| Compound | Symmetry | Case | Functional | Remark | Result |
|---|---|---|---|---|---|
| YScAu2Ga2 | P-3m1, trigonal | - | SevenNet-0 (machine-learned potential) | - | V/N 19.8 Å³/atom |
| K3Ag2AuAs2 | C2/m, monoclinic | - | r2SCAN | - | isotropic aggregate VS 1.520 km/s; Debye temperature (elastic) 167.6 K |
| SrAsH | P2_1/m, monoclinic | - | LDA | - | hole effective mass mh* harmonically averaged over directions 0.230 m0 |
| In2Ga2AsSb3 | Amm2, orthorhombic | neutral indium antisite on the arsenic site (In_As), 32-atom supercell, referenced to the pure elements | HSE06 | doubtful: it includes the strain energy of another functional's geometry | E_form 1.69 eV |
| NiCu2Al (11-20) | R3m, rhombohedral | 3.9 Å thin film | EAM (force field) | - | surface energy γ 1.65 J m-2 |
| WMo10 | C2/m | - | PBEsol | without LO-TO splitting | highest-frequency Γ mode without LO–TO splitting 264 cm-1 |
| hexagonal close-packed Al (10-11) | - | 6.5 Å thin film | r2SCAN | - | average nearest-neighbor distance ⟨dNN⟩ 2.799 Å; height difference between the highest and lowest nuclei in the film 4.617 Å; closest atom–atom distance 2.790 Å |
| TaNi14Zn | P4/mmm, tetragonal | neutral zinc antisite on the nickel site (Zn_Ni) (site 5 of 5), 32-atom supercell, referenced to the pure elements | r2SCAN | - | E_form -0.19 eV |
| SrPb3V2O8 | Amm2, orthorhombic | - | PBEsol | - | formation energy from the elements -1.98 eV/atom |
| V3Mo2Ru (0 1 0) | Cmmm, orthorhombic | 6.4 Å thin film | r2SCAN | - | workfunction 4.72 eV |
| WP2 | C2/m, monoclinic | substitutional silicon on the phosphorus site (Si_P) (8-fold site), on 1 of 24 sublattice sites | r2SCAN+SOC | - | density of electronic states g(E) within roughly 0.4 eV on either side of the Fermi level 0.310 states/eV per atom |
| Ag4CuIn (0 1 0) | Amm2, orthorhombic | 4.4 Å thin film | HSE06 | doubtful: it includes the strain energy of another functional's geometry | surface energy γ 0.88 J m-2 |